At the r²SCAN+rVV10 level, tetragonal MoNb$_2$TaS$_2$ (space group P4mm) shows an average volume per atom of 16.7 Å³ per atom.